Computed values

Formula  Symmetry  Case  Method  Remark  Result
tungsten disilicide  P6/mmm, #191  -  PW91  -  density of states within about 0.2 eV of the Fermi energy 0.425 states/eV per atom; mean magnitude of the group velocity on the Fermi surface 8.351 10⁵ m/s
ZrTi₃MoN₅  R3m, #160  biaxial ε_∥ = -1.6%, (0001) plane  GGA-PBEsol  -  density of states within about 0.2 eV of the Fermi energy 0.364 states/eV per atom; elastic strain energy 8.259 meV per atom; average in-plane normal stress (+ tensile, − compressive) -8.296 GPa
CaCuP  P6₃/mmc, #194  -  r²SCAN  -  density of states within about 0.2 eV of the Fermi energy 0.099 states/eV per atom
HfTi2N3  I4/mmm  +2.4% biaxial strain in the (100) plane, other dimensions held  GGA-PBE  -  density of states within about 0.2 eV of the Fermi energy 0.403 states/eV per atom; elastic strain energy 21.60 meV per atom; average in-plane normal stress (+ tensile, − compressive) 13.20 GPa
Fe₂RuPb  Fm3̄m, #225  in the unit cell of Fe₂RuGa  DFT-LDA  -  density of states within about 0.2 eV of the Fermi energy 1.269 states/eV per atom; mean magnitude of the group velocity on the Fermi surface 2.133 10⁵ m/s; spin polarisation of the electronic states near the Fermi level -16.75 %; maximum atom-resolved spin moment 1.412 Bohr magnetons
Sc2CO  R-3m  +1.6% biaxial strain in the (0001) plane  GGA-PBEsol  -  density of states within about 0.2 eV of the Fermi energy 0.076 states/eV per atom; elastic strain energy 6.912 meV per atom; average in-plane normal stress (+ tensile, − compressive) 6.065 GPa
HfMoSi  P3m1, #156  -  r²SCAN  -  density of states within about 0.2 eV of the Fermi energy 0.489 states/eV per atom; mean magnitude of the group velocity on the Fermi surface 4.112 10⁵ m/s
SnGeSi  Imm2, #44  biaxial ε_∥ = +1.6%, (100) plane  r²SCAN  -  density of states within about 0.2 eV of the Fermi energy 0.069 states/eV per atom; elastic strain energy 5.603 meV per atom; average in-plane normal stress (+ tensile, − compressive) 2.193 GPa
Ta₂NbSi₆  C222, #21  +2.4% equibiaxial strain in (001), other strain components zero  GGA-PBEsol  -  density of states within about 0.2 eV of the Fermi energy 0.361 states/eV per atom
Sn₃GeSi₂  Imm2, #44  -  GGA-PBE  doubtful  density of states within about 0.2 eV of the Fermi energy 0.064 states/eV per atom
NiAuSn₈  C222, #21  -  GGA-PBE  -  density of states within about 0.2 eV of the Fermi energy 0.378 states/eV per atom
CoAg  P6̄m2, #187  uniaxial strain ∥ [112̄0]: -2%  GGA-PBE  -  density of states within about 0.2 eV of the Fermi energy 0.976 states/eV per atom; mean magnitude of the group velocity on the Fermi surface 3.443 10⁵ m/s; spin polarisation of the electronic states near the Fermi level -69.87 %; maximum atom-resolved spin moment 1.814 Bohr magnetons; elastic strain energy 3.318 meV per atom; σ (uniaxial, tension positive) -3.689 GPa
WMoP₂Br₂  P6̄m2, #187  pressure: 0.5 GPa  rVV10  -  density of states within about 0.2 eV of the Fermi energy 0.993 states/eV per atom
Hf2Hg  I4/mmm  -  r²SCAN  -  density of states within about 0.2 eV of the Fermi energy 0.687 states/eV per atom; mean magnitude of the group velocity on the Fermi surface 3.987 10⁵ m/s
Fe2P-type Pd₂Ge  -  +3% equibiaxial strain in (0001), other strain components zero  GGA-PBEsol  -  density of states within about 0.2 eV of the Fermi energy 0.237 states/eV per atom; elastic strain energy 29.57 meV per atom; average in-plane normal stress (+ tensile, − compressive) 10.13 GPa
Ni₇Pd  Fm3̄m, #225  -  GGA-PBE  -  density of states within about 0.2 eV of the Fermi energy 1.672 states/eV per atom; spin polarisation of the electronic states near the Fermi level -81.17 %; maximum atom-resolved spin moment 0.758 Bohr magnetons